Computed values

When YVIr$_{2}$Sb$_{2}$ in Pmn2$_{1}$ is calculated with r2SCAN+rVV10 (remark: doubtful: it includes the strain energy of another functional's geometry), the E$_{f}$ is -0.77 eV/atom. When ordered Zr$_{0.5}$Ti$_{0.5}$GeSe in P4mm is calculated with DFT (PBEsol), the elastic constant C$_{44}$ is 77.95 GPa, the Poisson's ratio (Voigt–Reuss–Hill average) is 0.227, the longitudinal sound velocity v$_{l}$ (polycrystalline) is 5.681 km s⁻¹, the transverse sound velocity v$_{t}$ of the polycrystalline aggregate is 3.374 km s⁻¹ and the Debye temperature Θ$_{D}$ from the average sound velocity is 427.4 K. We ran DFT (r2SCAN) on MnBeSeTe in P3m1 and found that its E$_{f}$ is -0.60 eV/atom. We ran Stillinger-Weber (force field) on Cd3Hg2ZnTe6 in Cm and found that its lowest Γ-point phonon frequency excluding acoustic modes (imaginary reported as negative) is 41.52 1/cm. When Ag$_{6}$AsPS$_{6}$ in R3 (pressure: 0.5 GPa) is calculated with DFT (PBEsol), the atomic volume is 20.0 Å^3/atom. We ran RPA@r2SCAN on Ca$_{2}$TiO$_{4}$ in I4/mmm and found that its E$_{f}$ is -3.29 eV/atom. When ordered MgZr$_{0.5}$Ti$_{0.5}$Pt$_{2}$Bi$_{2}$ in I-4 is calculated with SevenNet-l3i5 (machine-learned potential), the isotropic shear modulus μ (Hill approximation) is 20.76 GPa, the Young's modulus (Voigt–Reuss–Hill average) is 58.06 GPa, the elastic constant C$_{11}$ is 123.1 GPa, the elastic constant C$_{12}$ is 79.63 GPa, the elastic constant C$_{13}$ is 82.30 GPa and the elastic constant C$_{33}$ is 122.3 GPa. When Zr$_{2}$TiVS$_{8}$ in P-3m1 is calculated with rev-vdW-DF2, the magnetization M is 0.08 μB per atom. We ran hybrid DFT (HSE06) on MgHF in I4$_{1}$md and found that its atomic volume is 10.6 Å^3/atom. We ran DFT (PBEsol) on Ag2SiTe3 in Cm and found that its density is 5.851 g/cm³, its mean nearest-neighbour (NN) spacing is 2.594 angstrom, its unit cell dimension a is 7.826 angstrom, its b lattice parameter is 12.92 angstrom, its lattice parameter c is 7.531 angstrom and its β angle of the conventional unit cell is 110.9 deg. We ran DFT (PBEsol) on Nb4N3 in Cmmm and found that its E$_{f}$ is -1.16 eV/atom. When δ-Pd$_{2}$Al$_{3}$ ([0001], [11-20] shear strain component = +3.38%) is calculated with N12, the N(E) within ~0.2 eV of E$_{F}$ is 0.250 states/eV per atom, the strain energy per atom is 2.334 meV/atom and the shear component of the stress tensor is 1.607 GPa. We ran TASK on ordered Sr$_{0.5}$Ca$_{0.5}$CdO$_{2}$ in I4/mmm and found that its calculated band-gap energy is 0.00 eV. We ran B3LYP on Mg$_{5}$PbSSe$_{5}$ in R3 and found that its calculated band-gap energy is 2.76 eV. When C$_{10}$H$_{8}$Br$_{2}$F$_{2}$Sb$_{2}$Pt in P-1 (ε$_{biax}$ = -1% in the (100) plane) is calculated with r2SCAN+D3(BJ), the calculated E$_{g}$^dir is 0.426 eV. When MoPt$_{2}$ in Immm (ε$_{biax}$ = +2% in the (010) plane) is calculated with DFT (PBEsol), the calculated band-gap energy is 0.00 eV.